{"compound": "Sr5Al10Si14O48", "space_group": "P1", "method": "r2SCAN + spin-orbit coupling", "spin splitting of the valence band [meV]": 0.00, "conduction band spin-splitting energy [meV]": 0.00}
{"compound": "ordered Bi2Te1.5Se1.5", "space_group": "R3m", "method": "r2SCAN + spin-orbit coupling", "spin splitting of the valence band [meV]": 22, "conduction band spin-splitting energy [meV]": 130, "k-linear conduction-band spin-splitting coefficient [eV Å]": 1.8}